Simulation summary

Crystal	Space group	System	Theory	Remark	Result
MnAlSi	P4/nmm	-	DFT (r2SCAN)	-	near-Fermi-level density of states (DOS, window half-width ≈ 0.2 eV) 0.306 states/eV per atom; DOS spin polarization near E_F 28.89 %; largest atomic spin magnetic moment 2.257 μB
CoGaGe	P4/nmm	-	DFT (r2SCAN)	-	near-Fermi-level density of states (DOS, window half-width ≈ 0.2 eV) 0.307 states/eV per atom; DOS spin polarization near E_F 14.67 %; largest atomic spin magnetic moment 0.703 μB
(11-20)-oriented rhombohedral Ca5 Sr3 surface	R-3m, #166	8.0 Å thin film	hybrid DFT (HSE06)	doubtful	near-Fermi-level density of states (DOS, window half-width ≈ 0.2 eV) 0.956 states/eV per atom
SrNi4P2	Cmmm	(110) surface, 14.9 Å film	WC	-	near-Fermi-level density of states (DOS, window half-width ≈ 0.2 eV) 0.844 states/eV per atom
Os1 Sb1 Ta1	-	(110) surface slab, film thickness ~13 Å, plane indexed on the ordered lattice, As replacing the outermost Sb atoms	DFT (r2SCAN)	-	near-Fermi-level density of states (DOS, window half-width ≈ 0.2 eV) 0.223 states/eV per atom
cubic Cu2 Zn1 Zr1	Fm-3m, #225	-	HSE12s	-	near-Fermi-level density of states (DOS, window half-width ≈ 0.2 eV) 0.250 states/eV per atom; ⟨v_F⟩ 6.533 10⁵ m/s
(100)-oriented tetragonal Al2 Hf3 surface	P4_2/mnm, #136	3.7 Å thin film	DFT-PBEsol	-	near-Fermi-level density of states (DOS, window half-width ≈ 0.2 eV) 1.401 states/eV per atom
TiCoGa2	-	(001) film, about 9 Å thick (on the ordered crystal's own axes), with Si for the outermost Ga	rMS-RPBEl	-	near-Fermi-level density of states (DOS, window half-width ≈ 0.2 eV) 0.701 states/eV per atom
TiRh2Al3	P4/mmm	(110) surface, 4.2 Å film	r²SCAN+SOC	-	near-Fermi-level density of states (DOS, window half-width ≈ 0.2 eV) 0.729 states/eV per atom
(110)-oriented monoclinic Br4 F2 Nb1 Rb2 surface	C2/m, #12	11.9 Å thin film	DFT (r2SCAN)	doubtful: a missing or small moment may come from starting with too little spin, or none	near-Fermi-level density of states (DOS, window half-width ≈ 0.2 eV) 0.550 states/eV per atom
(010)-oriented orthorhombic Fe1 Ga3 Mg2 surface	Cmcm, #63	8.5 Å thin film	optPBE-vdW	-	near-Fermi-level density of states (DOS, window half-width ≈ 0.2 eV) 0.587 states/eV per atom; largest atomic spin magnetic moment 2.168 μB
(10-10)-oriented rhombohedral Al1 Mg1 Y4 Zn2 surface	R-3m, #166	5.9 Å thin film	r²SCAN+D3(BJ)-ATM	-	near-Fermi-level density of states (DOS, window half-width ≈ 0.2 eV) 0.998 states/eV per atom